Simulation summary

Calculations on the reaction Cl* + SiH3Cl → H* + SiH2Cl2 on dimerized (100) face of Si0.5Ge0.5 (2×1 reconstruction, every dimer atom singly Cl-terminated) (surface cell area 1.22 nm²) with r2SCAN+rVV10 (remark: one random arrangement of the alloy) yield a H–Si bond length of the newly formed bond in the product of 1.49 Å.